First-principles data

amorphous In-Ga-O with In:Ga = 1:2, O atom (bonded to 3 Ga; 3.52 Å from the defect) at an O vacancy holding two H (charge +2; as one H on metal and a hydroxyl; the missing O was bonded to 3 Ga; nearest metals Ga at 2.0 Å, Ga at 2.1 Å, Ga at 2.3 Å, Ga at 2.8 Å and Ga at 3.1 Å) by LAK on r2SCAN geometries (remark: such values missed their lab check; a learned potential made the glass) => oxygen-17 quadrupolar coupling C_Q 6.04 MHz
amorphous InGaZnO_x (In/Ga/Zn molar ratio 1/3/2), O atom (neighbours Ga at 1.82 Å (which has 4 O), Ga at 1.88 Å (4 O), Zn at 1.96 Å (3 O); 2.97 Å from the defect) at an O vacancy (charge 0; the missing O was bonded to 1 In and 2 Zn; nearest metals Zn at 1.8 Å, In at 1.8 Å, Zn at 1.8 Å, In at 3.4 Å and In at 3.4 Å) by LAK with a full core hole on r2SCAN geometries (remark: such values missed their lab check; a learned potential made the glass) => E_onset(with defect) − E_onset(without defect) for the same atom's O K-edge absorption -0.05 eV, defect-induced shift of the same atom's O K-edge absorption centroid 0.05 eV
aqueous cleavage of the Ge-Ge bond of Ge(OH)2-Ge on an edge of a ten-atom cage cut from germanium and capped with H, as on a (100) face (a cluster model of germanium) by OH⁻, associative attack at 1 molar etchant, with 3 more water molecules included explicitly by ωB97M-V/SMD//B3LYP-D4 (remark: this method missed its lab check; ωB97M-V's barriers for Ge and SiGe are far above those from measured etch rates) => ΔG‡(25 °C, largest rise from reactants or any earlier minimum) 76.0 kJ mol⁻¹, log10 k (Eyring, per bond, k in s⁻¹, 25 °C, 1 M etchant) -0.5, log10 of the dilute-limit bimolecular TST rate constant per bond in M⁻¹ s⁻¹ at 25 °C -0.5
wurtzite GaN in P63mc, Sc–Mn complex (Sc_Ga–Mn_Ga), charge +1, spin 3/2, about Cs symmetry, nucleus: Mn with 4 N at 1.85 to 1.96 Å, part of the defect and with the most spin by PBEsol on HSE06 geometries => ∫(ρ↑ − ρ↓) dV over the atom's Voronoi cell 2.659 electrons
an O vacancy with added F near the interface of SiO2 on the polar faces of 4H-SiC (model 3), 0.8 Å into the amorphous SiO2 from interface 1, the Si face, (0001), of 4H-SiC against SiO2 by r2SCAN (remark: one site in one model; the passivant doesn't stay bonded at the defect; not checked against measurements) => defect passivation energy (products minus reactants) for a molecular F2 reservoir, with EF midway between the VBM and CBM of 4H-SiC -3.78 eV, passivation reaction energy (negative if exothermic) from HF, releasing 1/2 H2, Fermi level at mid-gap of 4H-SiC -0.96 eV
gas-phase oxidative addition Ru(CH3)Cp(CO) + HBr → RuH(CH3)CpBr(CO) by ωB97X-D3(BJ) (remark: a species has a lower, rearranged form) => bromine–hydrogen distance across the broken bond in the product 2.48 Å, Mayer bond index for the cleaved Br-H bond in the product 0.03, length of the newly formed Ru–Br bond in the product 2.50 Å, Ru–Br Mayer bond order in the product (new bond) 0.86, length of the newly formed Ru–H bond in the product 1.57 Å, Ru–H Mayer bond order in the product (new bond) 0.77
aqueous acid attack by H3O⁺ on cluster-modeled AlP (Al(OH)2(H2O)-PH2) with hydrolytic Al-P bond rupture, reactants plus 3 explicit H2O, etchant conc. 1 M, hydrolysis route by PBE0-D3(BJ)/SMD//B3LYP-D4 (remark: this method missed its lab check; the metal has fewer neighbors than in many solids, so may react far more easily than its film; the metal may hold too few waters; ωB97M-V's barriers on metals are below measured ones) => ΔG‡(25 °C, largest rise from reactants or any earlier minimum) 31.3 kJ mol⁻¹, log10 k (Eyring, per bond, k in s⁻¹, 25 °C, 1 M etchant) 7.3
the gas-phase ligand exchange Ru(acac)2(CO)2 + Al(CH3)2Cl → Ru(acac)Cl(CO)2 + Al(acac)(CH3)2, acac: acetylacetonate by ωB97X-D3(BJ) => R_Ru–O (reacting bond in reactant 1) 2.05 Å, Mayer bond order of the reacting Ru-O bond in the first reactant 0.96, Hirshfeld charge of Ru in the first reactant 0.45 e, length of the aluminum–chlorine bond that reacts in the second reactant 2.11 Å, MBO(Al–Cl) for the reacting bond in the second reactant 1.14, q_Hirshfeld(Al) in reactant 2 0.58 e
the reaction Ni(cyclo[CCHCHCHCH])(NO)* → Ni(NO)* + cyclo[CCHCHCHCH]* on Al-terminated Ni2Al3(10-11) by harmonic transition-state theory on r2SCAN+rVV10//rev-vdW-DF2 (remark: the same calculation in rev-vdW-DF2 missed its lab check on barriers; a ligand is bound by another atom than usual; the surface itself rearranges; a lower path, on which other bonds change too, may exist; a lower minimum than the products' lies just after the saddle; DFT didn't follow the whole path) => log10 of the backward rate constant in site⁻¹ s⁻¹ at 300 °C and unit coverages -5.3
amorphous In-Zn-O with In:Zn = 5:1, O atom (bonded to 1 In and 3 Zn; 3.85 Å from the defect) at interstitial H (charge +1; as a hydroxyl; nearest metals Zn at 2.4 Å, In at 2.6 Å, Zn at 2.7 Å, In at 2.7 Å and In at 2.8 Å) by HSE06 on r2SCAN geometries (remark: such values missed their lab check; a learned potential made the glass; the sign means little, as η is near 1) => oxygen-17 quadrupolar coupling C_Q -3.02 MHz
H–Ge(100)(2×1) with one Ge–H bond per dimer atom, surface Ge atom (bonded to 3 Ge, and to Si of the adsorbate; level with the adsorbate-free surface's top heavy atom) beside the adsorbed product of the step Ge-H* + SiCl4 → Ge-SiCl3* + HCl, adsorbed at a surface density of 0.78 × 10¹⁴ per cm² by PBEsol ΔSCF on r2SCAN+rVV10 geometries (remark: its lab check passed, but had no case like this; a 3p hole stands in for the 3d one; the product may have lower forms) => Ge 3d5/2 binding energy (referenced to the vacuum level of the adsorbate-free surface, calibrated to one measured line) 33.79 eV, XPS chemical shift of Ge 3d5/2 from the substrate component 0.09 eV
amorphous form of Ga2O3, O atom (bonded to 3 Ga; 2.94 Å from the defect) at an O vacancy holding two H (charge 0; as two H on metals; the missing O was bonded to 3 Ga; nearest metals Ga at 1.7 Å, Ga at 2.1 Å, Ga at 2.9 Å, Ga at 3.2 Å and Ga at 3.5 Å) by HSE06 on r2SCAN geometries (remark: such values missed their lab check; a learned potential made the glass) => oxygen-17 quadrupolar coupling C_Q 5.34 MHz
YAG (Y3Al5O12) in Ia-3d, Ag on Al's site, on the 16a site with 6 O neighbours at a mean 1.92 Å by r2SCAN with HSE06 band edges (remark: less sure for a partly filled d or f shell; the host's gap may be too narrow) => double donor level (2+/+) above Ev 1.06 eV, double donor level (2+/+) below Ec 5.19 eV, donor level (+/0) above Ev 1.64 eV, donor level (+/0) below Ec 4.61 eV, acceptor level (0/−) above Ev 2.92 eV, acceptor level (0/−) below Ec 3.33 eV
Ru(EtCp)2 adsorbed on θ-TaN(0001), with a full layer of NH in the places of the next N, molecularly adsorbed at 1.12 per nm² by vdW-DF2 (remark: not checked against measurements; an idealized termination) => electronic adsorption energy ΔE_ads, exothermic negative -0.95 eV
OH/H-terminated Si(100)-(2×1) (one of each per dimer, all OH on the same side of the row) after replacement of 0.8 OH per nm² by F, recoil ejection of SiF from the surface, T = 0 K, supercell area 1.18 nm², outward normal recoil of the whole SiF species, with its Si atom 2.11 Å deeper than the topmost atom and 3 Si–Si bonds to the surface by r2SCAN => mean length of its Si-Si bonds to the surface before the kick 2.37 Å, initial Si-F bond length within the group 1.63 Å, net Bader (AIM) charge on the group in the pre-recoil state -0.06 e
(1-102)-oriented α-phase Al2O3 (initially adsorbate-free) with 2 Br substituted per O removed, at 6.6 O removed per nm², in-plane supercell area: 1.22 nm2 by r2SCAN+rVV10 (remark: a rebuilt layer, which a real surface needn't reach) => N_broken (back bonds, per cell) 28